{"formula": "indium gallium arsenide (InGa4As5)", "sg": "I-4", "xc": "PBEsol", "computed lowest direct band-gap energy E_dir [eV]": 0.228, "lab value": "Ga0.8In0.2As (alloy, F-43m): band gap = 1.13 eV (film, 300 K, direct, epitaxial single crystal on (100) GaAs, n = 1e17 to 1e18 cm-3, electroreflectance)"}
{"formula": "hafnium titanium oxide (HfTi3O8)", "sg": "C2/m", "xc": "PBEsol", "computed lowest direct band-gap energy E_dir [eV]": 1.956}
{"formula": "Ga4ScAlN6", "sg": "Cm", "xc": "PBEsol0", "computed lowest direct band-gap energy E_dir [eV]": 4.300}
{"formula": "O3-sodium cobalt oxide", "sg": "R-3m", "xc": "LAK", "computed lowest direct band-gap energy E_dir [eV]": 2.224}